r2SCAN+rVV10 on rev-vdW-DF2 geometries predicts that an ordered monolayer of the phosphonic acid C6H7O3P (R-PO(OH)2 → RPO3H* + H*, R = phenyl, H* on a surface anion) on bare tetragonal SrTiO3(001), TiO2-ended (remark: not checked against measurements; a small difference, which magnifies errors; at one density or more, not every molecule is bonded to the surface; at one density or more, protons moved, so the layer isn't quite the equation's product) has an energy change per molecule added on taking the packing density from 3.30 to 4.95 per nm² (negative if energy is released) of -1.5 eV.
rev-vdW-DF2 gives an ordered monolayer of the carboxylic acid C11H5F17O2 (R-COOH → RCOO* + H*, R = 1H,1H,2H,2H-perfluorodecyl, H* on a surface anion) on clean MgO(100) surface (remark: not checked against measurements; a small difference, which magnifies errors) an energy change per molecule added on taking the packing density from 2.84 to 3.25 per nm² (negative if energy is released) of -2.5 eV and an energy change per molecule added on taking the packing density from 3.25 to 3.79 per nm² (negative if energy is released) of -1.7 eV.
optB88-vdW on rev-vdW-DF2 geometries predicts that an ordered monolayer of the alcohol C18H38O (R-OH → RO* + H*, R = octadecyl, H* on a surface anion) on bare rutile TiO2(110) (remark: not checked against measurements; sensitive to the slab's thickness; a small difference, which magnifies errors; at one density or more, not every molecule is bonded to the surface; at one density or more, protons moved, so the layer isn't quite the equation's product) has an energy change per molecule added on taking the packing density from 3.49 to 5.23 per nm² (negative if energy is released) of -2.2 eV.
BEEF-vdW on rev-vdW-DF2 geometries predicts that an ordered monolayer of the sulfonic acid C6H6O3S (R-SO3H → RSO3* + ½ H2, R = phenyl) on clean NiAl(110) surface (remark: not checked against measurements; a small difference, which magnifies errors) has an energy change per molecule added on taking the packing density from 3.46 to 4.33 per nm² (negative if energy is released) of -0.3 eV.
rev-vdW-DF2 predicts that an ordered monolayer of the carboxylic acid C12H22O2 (R-COOH → RCOO* + ½ H2, R = undec-10-enyl) on clean Au(111) (remark: not checked against measurements; without the herringbone reconstruction; a small difference, which magnifies errors) has an energy change per molecule added on taking the packing density from 3.92 to 4.58 per nm² (negative if energy is released) of -0.5 eV and an energy change per molecule added on taking the packing density from 4.58 to 5.49 per nm² (negative if energy is released) of -1.0 eV.
optB88-vdW on rev-vdW-DF2 geometries predicts that an ordered monolayer of the phosphonic acid C8H19O3P (R-PO(OH)2 → RPO3H* + ½ H2, R = octyl) on clean Rh(111) (remark: not checked against measurements; a small difference, which magnifies errors) has an energy change per molecule added on taking the packing density from 3.22 to 4.02 per nm² (negative if energy is released) of -2.7 eV and an energy change per molecule added on taking the packing density from 4.02 to 4.60 per nm² (negative if energy is released) of -2.4 eV.
BEEF-vdW on rev-vdW-DF2 geometries predicts that an ordered monolayer of the alcohol C4H10O (R-OH → RO* + H*, R = butyl, H* on a surface anion) on bare rutile SnO2(110) (remark: not checked against measurements; sensitive to the slab's thickness; a small difference, which magnifies errors; at one density or more, protons moved, so the layer isn't quite the equation's product) has an energy change per molecule added on taking the packing density from 3.11 to 4.66 per nm² (negative if energy is released) of -0.7 eV.
optB88-vdW on rev-vdW-DF2 geometries gives an ordered monolayer of the phosphonic acid C12H27O3P (R-PO(OH)2 → RPO3H* + ½ H2, R = dodecyl) on bare Cu(110) (remark: not checked against measurements; a thicker slab binds a little more weakly; a small difference, which magnifies errors) an energy change per molecule added on taking the packing density from 3.19 to 3.72 per nm² (negative if energy is released) of -4.5 eV and an energy change per molecule added on taking the packing density from 3.72 to 4.46 per nm² (negative if energy is released) of -4.0 eV.